SnAuCu (F-43m), (110) face, 6.4 Å thin film; HSE06; calculated bandgap 0.00 eV
Ti2Pt3Zn (C2/m), (100) surface, 4.1 Å film; PBEsol+DMFT; calculated bandgap 0.00 eV
PdAu2Sn2Sb2 (C2/m), (110) surface, 11.9 Å film; HISS+SOC; calculated bandgap 0.00 eV
HfTeSCl2 (Cm); LDA; calculated bandgap 0.42 eV